Calculated properties

When As substituting for N in RbVN2 (Fd-3m) (1 in 16) is calculated with DFT-PBEsol (remark: doubtful: the cell's symmetry or starting geometry may have kept it from a lower structure), the substitution energy E_sub is 1.99 eV.